formula  space group  method  min. optical phonon freq. at Γ (imag. as negative) [cm^-1]
Sc2PbSnO6  Pmm2  SevenNet-l3i5 (machine-learned potential)  -220.4